Simulation summary

Crystal, Symmetry, System, Functional, Result
InGaSe2, P-6m2, -, PBE+D3(BJ), lattice parameter along the a axis 3.899 Å; c lattice constant 16.27 Å
magnesium antimonate, "P42/mnm, #136", "N on the O site (site 1 of 2), 1 in every 24 substituted", DFT (r2SCAN), lattice parameter along the a axis 4.681 Å; c lattice constant 9.285 Å; ⟨d⟩ from the doped site to its 3 NNs 2.060 Å; ΔV/V (per-atom volumes) 0.782 %